Calculated properties

At the r²SCAN-D4//ωB97X-D3(BJ) level, the gas-phase ion-pair formation e⁻ + VOBr → VO⁺ + Br⁻ + e⁻ (remark: not checked against measurements) shows a 0 K thermochemical limit for the reaction of 7.96 eV.
According to transition-state theory on PBE0-D3(BJ), the gas-phase reaction SnH3(OiPr) → SnH2 + iPrOH (remark: not checked against measurements) has a log10 of the first-order rate coefficient at the high-pressure limit, in s⁻¹, at 200 °C of -7.3, a log10 of the first-order rate coefficient at the high-pressure limit, in s⁻¹, at 300 °C of -3.7 and a log10 of the first-order rate coefficient at the high-pressure limit, in s⁻¹, at 400 °C of -1.2.
At the LAK level, ZrTe (P-6m2, no. 187) (r2SCAN structure) (remark: its Fermi surface is small, so slight doping could change this greatly) shows a Sharvin conductance per unit area through the (0001) plane of 0.0500 ×10¹⁵ S/m², a Sharvin conductance per unit area through the (10-10) plane of 0.0416 ×10¹⁵ S/m², a Sharvin conductance per unit area through the (11-20) plane of 0.0419 ×10¹⁵ S/m² and a Sharvin conductance per unit area through the (10-11) plane of 0.0502 ×10¹⁵ S/m².
At the PBE0-D3(BJ)//ωB97X-D3(BJ) level, the reaction HfF2(OH)2(g) + e⁻ → HfF2(OH)⁻(g) + OH(g) (remark: not checked against measurements) shows a 0 K thermochemical limit for the reaction of 4.70 eV.
At the harmonic transition-state theory on RPBE//rev-vdW-DF2 level, the reaction of surface-bound NH3 with one oxygen adatom that leaves NH2 and OH adsorbed on the Mo/N-terminated (001) face of beta-phase Mo2N (remark: the program warned about an electronic state; a lower minimum lies just before the saddle) shows a log10 of the forward rate coefficient in s⁻¹ per surface site at 200 °C, for unit coverages of the reactants of 10.4, a log10 of the forward rate coefficient in s⁻¹ per surface site at 300 °C, for unit coverages of the reactants of 10.7 and a log10 of the forward rate coefficient in s⁻¹ per surface site at 400 °C, for unit coverages of the reactants of 10.8.
At the DFT-r2SCAN level, Sb on Te's site at the intrinsic stacking fault on (111) in ZnTe (F-43m) (charge -1) shows a Bader charge of Sb at the site nearest the fault plane of -0.48 e, a nearest-neighbor distance of Sb on the site nearest the fault plane of 2.555 Å, a Bader charge on Sb in the bulk-like region far from the fault of -0.48 e and a nearest-neighbor distance of Sb far from the fault of 2.551 Å.
According to DFT-r2SCAN, a Ga atom (bonded to 4 O; 3.85 Å from the defect) at an O vacancy holding one H (charge +1; as H on metal; the missing O was bonded to 1 In and 2 Ga; nearest metals Ga at 1.8 Å, In at 2.1 Å, Ga at 2.8 Å, Ga at 3.2 Å and Ga at 3.2 Å) in a-InGaZnO (In:Ga:Zn = 1:3:2) (remark: not checked against measurements; a learned potential made the glass; without the cell's charged background, about 0.2 eV higher per unit of positive charge; with the core hole its sign may differ) has an initial-state Ga 1s core-level binding energy shift relative to the Ga average in the defect-free film of 0.32 eV and an initial-state Ga 1s core-level binding energy shift relative to the same atom in the defect-free structure of 0.05 eV.
According to DFT-r2SCAN, an In atom (bonded to 6 O; 2.80 Å from the defect) at interstitial H (charge +1; as a hydroxyl; nearest metals In at 2.5 Å, In at 2.7 Å, In at 2.8 Å, In at 2.8 Å and In at 2.9 Å) in amorphous In-Zn oxide (In:Zn = 5:1) (remark: not checked against measurements; a learned potential made the glass; without the cell's charged background, about 0.2 eV higher per unit of positive charge; with the core hole its sign may differ) has an initial-state In 1s core-level binding energy shift relative to the In average in the defect-free film of -0.24 eV and an initial-state In 1s core-level binding energy shift relative to the same atom in the defect-free structure of 0.12 eV.
According to DFT-r2SCAN, a substitutional B impurity next to a substitutional Mg impurity in diamond (C) (in its lowest form at each charge) has a V_rel (q = 0) of 11.1 Å³, a lower bound over defect orientations of the formation energy change per unit tensile biaxial strain in the (001) plane, defect charge 0 of -600 meV/%, a biaxial strain coefficient of the defect formation energy ((001) plane, tensile positive), highest value over all orientations, charge state 0 of -533 meV/%, a minimum ∂E_form/∂ε over orientations, uniaxial tension along [110] with lateral relaxation, charge state 0 of -343 meV/% and a maximum ∂E_form/∂ε over orientations, uniaxial tension along [110] with lateral relaxation, charge state 0 of -250 meV/%.
According to rev-vdW-DF2//r²SCAN+rVV10, the reaction O-H* + HfCp2Me2 → O-Hf(C5H5)Me2* + CpH (HfCp2Me2 = bis(cyclopentadienyl)dimethylhafnium) at a full inhibitor layer of butanethiol (bound by BuSH + OH* → C4H9S* + H2O; 3.3 per nm²) on a-HfO2 with an OH site density of 6.7 sites/nm² (1.19 nm² cell) (remark: not checked against measurements; a surface atom is drawn up, over an unknown barrier; an unconfirmed saddle; one patch of a glass that a learned potential made) has an apparent barrier (transition state vs. separated reactants) of 2.08 eV, an Ea from the adsorbed state of 2.69 eV and a TS energy on the inhibited surface relative to that on the uninhibited surface, each at its best site of 1.85 eV.
At the r²SCAN+rVV10 in VASP level, SiH2(NHtBu)2 adsorbed on amorphous Si3N4 with 4.3 NH2 and 4.3 NH per nm² (coverage 0.43 per nm², intact) (remark: not checked against measurements; one small patch, and a learned potential made the glass; the surface is metastable, as it has a lower form) shows an adsorption energy, negative when adsorption is favourable of -0.96 eV.
At the r²SCAN+rVV10 level, the reaction SiH2(g) + Cl* → SiH2Cl* (insertion in a surface bond) at a surface Ge atom next to Si on Cl-covered Si(001)-2×1 (2.36 nm² cell) shows a ZPE(TS) − ZPE(adsorbed state) of -0.04 eV.